formula  system  method  remark  energy of the conduction valley at 0.25 of the way from K to H relative to the band edge in the undoped host [eV]  change upon doping in the energy offset from the CBM of the conduction valley at fractional position 0.25 on the path from K to H [eV]  energy of the K valence-band valley below the valence-band maximum in the undoped host [eV]  Δ(E_VBM − E_K) of the valence valley at K on doping [eV]
2H-WSe2 (P63/mmc) with Hf on 4.17% of the W sites (6.7×10²⁰ cm⁻³)  bulk layered crystal, periodic array of neutral dopants, at the undoped r2SCAN+rVV10 lattice, no spin-orbit coupling  LAK on r2SCAN+rVV10 geometries  not checked against measurements  0.262  0.013  0.222  -0.046